DFT results

Crystal  Symmetry  Theory  Result
Zr3CoRh2  Cmmm  DFT-r2SCAN  average partial charge on zirconium by Bader partitioning 1.49 e; average partial charge on cobalt by Bader partitioning -1.12 e; average partial charge on rhodium by Bader partitioning -1.68 e
AgGaO₂  R3m  DFT-r2SCAN  average partial charge on silver by Bader partitioning 0.56 e; average partial charge on gallium by Bader partitioning 1.97 e; average partial charge on oxygen by Bader partitioning -1.27 e
Sc2Br2Cl  C2/m  r2SCAN+rVV10  average partial charge on scandium by Bader partitioning 1.10 e; average partial charge on bromine by Bader partitioning -0.71 e; average partial charge on chlorine by Bader partitioning -0.79 e
C8H16F4O2Te  P-1  r2SCAN+rVV10  average partial charge on carbon by Bader partitioning 0.22 e; average partial charge on hydrogen by Bader partitioning 0.04 e; average partial charge on oxygen by Bader partitioning -1.10 e; average partial charge on tellurium by Bader partitioning 2.73 e; average partial charge on fluorine by Bader partitioning -0.72 e
cubic SrZrO₃  Pm3̄m  DFT-r2SCAN  average partial charge on strontium by Bader partitioning 1.65 e; average partial charge on zirconium by Bader partitioning 2.65 e; average partial charge on oxygen by Bader partitioning -1.43 e
Y₃MgRu₂  P4/mmm  DFT-r2SCAN  average partial charge on yttrium by Bader partitioning 1.41 e; average partial charge on magnesium by Bader partitioning -0.35 e; average partial charge on ruthenium by Bader partitioning -1.94 e
In₂GeSe  I4̄2d  r2SCAN+rVV10  average partial charge on indium by Bader partitioning 0.71 e; average partial charge on germanium by Bader partitioning -0.54 e; average partial charge on selenium by Bader partitioning -0.88 e
LaSc₄Pd₅  P4/mmm  DFT-r2SCAN  average partial charge on lanthanum by Bader partitioning 1.21 e; average partial charge on scandium by Bader partitioning 1.60 e; average partial charge on palladium by Bader partitioning -1.52 e
Ta₄W₅  P3̄m1  DFT-r2SCAN  average partial charge on tantalum by Bader partitioning 0.70 e; average partial charge on tungsten by Bader partitioning -0.56 e
Mg₅In₆Sn  Immm  DFT-r2SCAN  average partial charge on magnesium by Bader partitioning 1.41 e; average partial charge on indium by Bader partitioning -1.06 e; average partial charge on tin by Bader partitioning -0.73 e
C₁₂H₉ClN₄O₃  Cc  r2SCAN+rVV10  average partial charge on carbon by Bader partitioning 0.30 e; average partial charge on hydrogen by Bader partitioning 0.19 e; average partial charge on oxygen by Bader partitioning -0.77 e; average partial charge on nitrogen by Bader partitioning -0.69 e; average partial charge on chlorine by Bader partitioning -0.22 e
Bi₄I  C2/m  r2SCAN+rVV10  average partial charge on bismuth by Bader partitioning 0.13 e; average partial charge on iodine by Bader partitioning -0.50 e
Cu₁₂Au₃Ga  P4/mmm  DFT-r2SCAN  average partial charge on copper by Bader partitioning 0.13 e; average partial charge on gold by Bader partitioning -0.59 e; average partial charge on gallium by Bader partitioning 0.26 e
Ba2FeAs2  Ibam  r2SCAN+rVV10  average partial charge on barium by Bader partitioning 1.28 e; average partial charge on iron by Bader partitioning 0.53 e; average partial charge on arsenic by Bader partitioning -1.54 e
Li₃PbF₇  Cm  DFT-r2SCAN  average partial charge on lithium by Bader partitioning 0.93 e; average partial charge on lead by Bader partitioning 2.51 e; average partial charge on fluorine by Bader partitioning -0.75 e
Y3ScO6  Ia-3  DFT-r2SCAN  average partial charge on yttrium by Bader partitioning 2.20 e; average partial charge on scandium by Bader partitioning 2.11 e; average partial charge on oxygen by Bader partitioning -1.45 e